First-principles data

Cp adsorbed on Si-terminated tetragonal MoSi2(112) was studied in rev-vdW-DF2 (remark: the surface itself rearranges), where its shortest bond from adsorbate C to surface Si equals 1.96 Å and its longest C-C bond length within the adsorbate equals 1.56 Å.

Ta replacing W at the peak of the γ-surface path for a 1/2[1-11] displacement on (110) in cubic tungsten (W) [Im-3m] was studied in DFT (r2SCAN) (remark: not checked against measurements), where its segregation energy (on the site nearest the fault plane, negative if bound) equals -0.030 eV and its change in the fault energy per 1% of sites (estimated for a dilute random solution) equals 3.8 mJ/m².

Within harmonic transition-state theory on optB88-vdW//rev-vdW-DF2, the reaction Ir(EtCp)(chd)* → Ir(cyclo[C(CHCH3)CHCHCHCH])(chd)* + H* on Ir(111) precovered with 1.2 (EtCp) per nm² (1.61 nm² cell, chd: 1,3-cyclohexadiene) (remark: the same calculation in rev-vdW-DF2 missed its lab check on clean surfaces' barriers; may be too fast, as any rise to the separated fragments isn't counted) is found to have a log10 of the forward rate constant in s⁻¹ (200 °C) of 4.8, a log10 of the forward rate constant in s⁻¹ (300 °C) of 6.3 and a log10 of the forward rate constant in s⁻¹ (400 °C) of 7.3.

Within HSE06-D3(BJ)//r²SCAN+rVV10, the reaction Br* + H* → HBr(g) (recombinative desorption) at an adatom and the nearest rest atom (Si-Br and Ge-H) on otherwise clean Si(111)-2×2 with adatoms (in-plane supercell area 1.54 nm²) (remark: r2SCAN+rVV10 missed its lab check on barriers; the saddle may be that of another motion) is found to have an activation barrier of 1.95 eV, a reverse barrier (from the adsorbed products) of 0.02 eV and an overall barrier (largest rise from any state to a later one, desorption included) of 2.39 eV.

lithium and gallium co-doped zinc blende ZnO, 8.33 at.% Li and 8.33 at.% Ga on the cation sublattice (fully relaxed, single Zn<sub>40</sub>Li<sub>4</sub>Ga<sub>4</sub>O<sub>48</sub> SQS) was studied in DFT-PBEsol (remark: not checked against measurements), where its energy relative to the wurtzite phase equals -1.7 meV per formula unit.

Within DFT (LDA), the tetragonal P42/nmc phase of HfO<sub>2</sub> with Y (6.25% of cation sites) and Sc (6.25% of cation sites), charge-balanced by vacancies on 3.12% of the O sublattice (fully relaxed, single Hf<sub>28</sub>Y<sub>2</sub>Sc<sub>2</sub>O<sub>62</sub> SQS) (remark: not checked against measurements; the tetragonal cell is distorted, and is tetragonal only on average) is found to have a mean optical permittivity of 5.07.

Within LAK on r²SCAN geometries, an In atom (bonded to 6 O at 2.07 to 2.38 Å) in amorphous InGaZnO_x (In/Ga/Zn molar ratio 2/2/1) (pristine, quenched model 4) (remark: such values missed their lab check, which had only other elements; a learned potential made the glass) is found to have a quadrupole coupling C_Q of ¹¹⁵In of 287 MHz.

Within r²SCAN-D4/SMD//B3LYP-D4, the aqueous cleavage of the Si-O bond of Si(OSiH3)2(OH)-OSiH3 (a cluster model of SiO2) by HF with HCl (3 further explicit waters, etchant at 1 mol/L, its parts already together, an alternative to the lowest path found, associative path) (remark: this method missed its lab check; a structure keeps a stray imaginary mode) is found to have a Gibbs energy barrier at 25 °C (largest rise from the reactants or any minimum reached first) of 61.9 kJ/mol.

Within DFT (r2SCAN), an O atom (bonded to 1 In, 1 Ga and 1 Zn; 2.82 Å from the defect) at an O vacancy holding two H (charge 0; as two H on metals; the missing O was bonded to 1 In, 1 Ga and 1 Zn; nearest metals Zn at 2.6 Å, In at 2.6 Å, Ga at 2.7 Å, Zn at 2.9 Å and Zn at 3.2 Å) in low-density amorphous InGaZnO<sub>4</sub> (5.53 g/cm³) (remark: such values missed their lab check; a learned potential made the glass) is found to have a quadrupole coupling C_Q of ¹⁷O of 4.84 MHz and a field-gradient asymmetry η of 0.43.

Within r²SCAN+rVV10, the reaction Al-O-H* + Hf(NMe2)4 → Al-O-Hf(NMe2)3* + HNMe2 (next cycle's ligand exchange; following O-H* + AlMe3 → O-AlMe2* + CH4 and then O-AlMe2* + H2O → O-AlMe(OH)* + CH4 and then O-AlMe(OH)* + H2O → O-Al(OH)2* + CH4; the grafted Al is bonded to one O and one OH of the surface) on α-cristobalite SiO<sub>2</sub>(101) with single silanols (one OH per surface Si) at 4.9 per nm² (in-plane supercell area 1.63 nm²) (remark: other bonds change too) is found to have a H-N distance at the transition state (a bond that the reaction forms) of 1.44 Å, a Hf-O distance at the transition state (a bond that the reaction forms) of 2.34 Å, a O-H distance at the transition state (a bond that the reaction breaks) of 1.12 Å, a Hf-N distance at the transition state (a bond that the reaction breaks) of 2.18 Å and a lower bound on the transition state's imaginary frequency of 550 cm-1.

As in place of one Si atom in the top plane of the Si/Ti-terminated C54-TiSi2(131) surface (indexed with a < b < c) was studied in RPBE on rescaled rev-vdW-DF2 geometries (remark: the same calculation in rev-vdW-DF2 missed its lab check on pure metals), where its substitution energy (As taken from gaseous AsH3 minus 3/2 H2, Si returned to solid Si) equals -1.13 eV and its segregation energy (from the like site 4.6 Å deep, negative if this site is favored) equals -0.80 eV.

an isolated pair of neutral Si and Se atoms (lowest electronic state found, spin-unrestricted) was studied in scalar-relativistic r²SCAN, where its expectation value of S² (0.2 Å apart) equals 2.00, its expectation value of S² (0.25 Å apart) equals 6.00, its expectation value of S² (0.3 Å apart) equals 6.00, its expectation value of S² (0.35 Å apart) equals 2.01, its expectation value of S² (0.4 Å apart) equals 2.01 and its expectation value of S² (0.45 Å apart) equals 2.01.

Within RPBE//rev-vdW-DF2, the reaction CH<sub>3</sub>CCHC(CH)O* + O* → CH<sub>3</sub>CCHC(C)O* + OH* on the Mo(321) surface is found to have an activation barrier from the separately adsorbed reactants of 1.18 eV.

one Ni atom on free-standing pristine monolayer 1H-MoS2, at 2% biaxial tension was studied in HSE06+rVV10 on r²SCAN+rVV10 geometries (remark: not checked against measurements), where its barrier to pass through the sheet from where it lands equals 2.59 eV.

an O vacancy with added 2 H near the interface of amorphous HfO2 on amorphous InGaZnO4 (0.8 Å into the amorphous InGaZnO4 from interface 1) was studied in HISS (remark: one site in one model; a nearby site is lower; a lower state of another sort isn't counted; includes a wider rearrangement of the stack; a lower structure may be missing; not checked against measurements), where its binding energy (positive if bound) relative to 2 free H atoms (charge +2 before and after) equals 4.95 eV and its binding energy (positive if bound) relative to 2 free H atoms (Fermi level at the CBM of amorphous InGaZnO4) equals 4.95 eV.

An O atom (bonded to 1 In and 3 Zn at 1.96 to 2.41 Å) in amorphous InGaZnO_x (In/Ga/Zn molar ratio 1/1/4) (pristine, quenched model 3) was studied in HSE06 on r²SCAN geometries (remark: such values missed their lab check; a learned potential made the glass), where its quadrupole coupling C_Q of ¹⁷O equals -2.89 MHz.